M06-SX predicts that tin selenide [P2_1/m] has an onset of strong absorption (10 per μm) of 1.530 eV, a reflectance at 589 nm of 55.96 %, a refractive index at 589 nm of 5.717, an extinction coefficient at 589 nm of 2.610, a refractive index at 193 nm of 0.935 and an extinction coefficient at 193 nm of 2.362. Experimentally, SnSe (orthorhombic distorted rock salt, Pnma) has a refractive index of 3.9 (300 K).